DFT results

We ran DFT (PBEsol) on Ag10Au2AlSn3 in #99 (intermediate pair) (remark: doubtful) and found that its density of states within about 0.4 eV of the Fermi level is 0.277 states/eV per atom.
We ran HSE12 on a neutral native selenium interstitial in Sn2Pt3S2Se8 in #156 (supercell size: 45 atoms) (remark: doubtful: the average over energy may be far from the value at the Fermi level itself, and can even change the other way) and found that its density of states within about 0.4 eV of the Fermi level is 0.042 states/eV per atom.
We ran AM05 on a neutral iron-on-zinc antisite in TiFe4Zn in #216 (supercell size: 24 atoms) (remark: doubtful) and found that its density of states within about 0.4 eV of the Fermi level is 0.876 states/eV per atom, its spin polarisation near the Fermi level is -13.48 %, its net spin moment of the cell is 28.94 μB and its largest spin moment on one atom is 2.861 μB.
We ran DFT-LDA on W substituting for Sc in ScRhPt2 in P4/mmm (1 in 8) and found that its density of states within about 0.4 eV of the Fermi level is 0.728 states/eV per atom.
When rhodium-site cadmium (site 2 of 2) in NbRh in #51 (Cd doping level: 16.7%) is calculated with HSE06 hybrid DFT, the density of states within about 0.4 eV of the Fermi level is 0.489 states/eV per atom.
We ran DFT (PBEsol) on platinum-site aluminum in Cu3Au-type Pt3Sn (1-in-24 replacement) and found that its density of states within about 0.4 eV of the Fermi level is 0.377 states/eV per atom.
When a neutral zirconium-on-sulfur antisite (5-fold site) in Sc6ZrS8 in #225 (supercell size: 30 atoms) is calculated with HSE06 hybrid DFT, the density of states within about 0.4 eV of the Fermi level is 0.408 states/eV per atom.
We ran r2SCAN+rVV10 on copper-site manganese (next to 4 Ag and 8 Al) in AgCu3Al12 in #69 (1-in-6 replacement) and found that its density of states within about 0.4 eV of the Fermi level is 0.312 states/eV per atom, its spin polarisation near the Fermi level is -9.63 %, its net spin moment of the cell is 3.451 μB and its largest spin moment on one atom is 3.511 μB.
We ran r2SCAN+rVV10 on iridium-site copper in Ti6IrPd in #200 (1-in-4 replacement) and found that its density of states within about 0.4 eV of the Fermi level is 1.239 states/eV per atom.
When platinum-site cobalt in Nb2PtSi2 in #127 (1-in-6 replacement) is calculated with HSE06 hybrid DFT, the density of states within about 0.4 eV of the Fermi level is 0.402 states/eV per atom.
We ran DFT (PBEsol) on sulfur-site tellurium in Pd3S in #63 (Te doping level: 12.5%) and found that its density of states within about 0.4 eV of the Fermi level is 0.548 states/eV per atom.
We ran HSE06 hybrid DFT on a neutral tin-on-indium antisite in In3Sn in #221 (supercell size: 32 atoms) (remark: doubtful) and found that its density of states within about 0.4 eV of the Fermi level is 0.469 states/eV per atom.
When a neutral Zn vacancy (site 3 of 3) in Ba2Au3Zn4Sn in P-4m2 (30-atom cell) is calculated with BEEF-vdW, the density of states within about 0.4 eV of the Fermi level is 0.514 states/eV per atom.
When aluminum-site tin (6-fold site) in La3NiAl5 in #189 (Sn doping level: 20%) is calculated with HISS+SOC, the density of states within about 0.4 eV of the Fermi level is 0.388 states/eV per atom.
When titanium-site hafnium in TiNb4WC4 in #2 (1-in-4 replacement) is calculated with r2SCAN+SOC, the density of states within about 0.4 eV of the Fermi level is 0.390 states/eV per atom.
When CaRh2P2 in #139 is calculated with BEEF-vdW, the density of states within about 0.4 eV of the Fermi level is 0.534 states/eV per atom.
We ran HSE06 hybrid DFT on zinc-site indium in Ca3ZnO in #166 (1-in-7 replacement) and found that its density of states within about 0.4 eV of the Fermi level is 0.397 states/eV per atom.
We ran r2SCAN+SOC on silicon-site antimony (site 1 of 2) in Ti2Si3 in #69 (1-in-18 replacement) and found that its density of states within about 0.4 eV of the Fermi level is 0.372 states/eV per atom.
When aluminum-site zinc (9-fold site) in La3Cu2Al3 in #11 (1-in-12 replacement) is calculated with r2SCAN meta-GGA, the density of states within about 0.4 eV of the Fermi level is 0.704 states/eV per atom.
We ran r2SCAN meta-GGA on a neutral native zinc interstitial in Hf2Au8Zn in #12 (supercell size: 33 atoms) and found that its density of states within about 0.4 eV of the Fermi level is 0.329 states/eV per atom.
We ran rev-vdW-DF2 on a neutral platinum vacancy in PtSSe in #164 (supercell size: 24 atoms) and found that its density of states within about 0.4 eV of the Fermi level is 0.250 states/eV per atom.
We ran HSE06 hybrid DFT on Mg2ZrRh in #216 and found that its density of states within about 0.4 eV of the Fermi level is 0.751 states/eV per atom.
We ran HSE06 hybrid DFT on Au2AgAlTe4 in I-42m and found that its density of states within about 0.4 eV of the Fermi level is 0.485 states/eV per atom.
We ran DFT (PBEsol) on Fe2O3 in R-3c (remark: doubtful: the cells may be in different spin or electronic states, so their differences needn't come from the stated change) and found that its density of states within about 0.4 eV of the Fermi level is 0.743 states/eV per atom.